Calculated properties

Compound  Symmetry  Functional  Lowest optical phonon at the zone centre (negative if imaginary) [cm⁻¹]
RbNaZn2P2  P4mm  r2SCAN  76.57